[HISS] oxygen interstitial close to the amorphous Al2O3/amorphous InGa3Zn2O8 interface, interface 1, 2.2 Å into a-InGa3Zn2O8, bonds to 1 Al + 1 In + 1 Zn (q = +2) and to 2 Al + 1 Ga + 1 Zn (q = -2) (remark: one site in one model; a metastable level in HSE06; the defect moves or rebonds away from this site; not converged with the cell's size; the same calculation in HSE06 missed its lab check): (+2/+1) charge transition level above the VBM of amorphous InGa3Zn2O8 = 1.93 eV
[HSE] defect complex of C_O and H near the interface of amorphous HfO2 on amorphous InGa3Zn2O8, 6.8 Å into the a-InGa3Zn2O8 from interface 2 (remark: one site in one model; the glass itself may hold the carrier; the passivant doesn't stay bonded at the defect; includes a wider rearrangement of the stack; an unsure charge correction; this method missed its lab check): (+7/-1) charge transition level above the VBM of amorphous InGa3Zn2O8 = 2.79 eV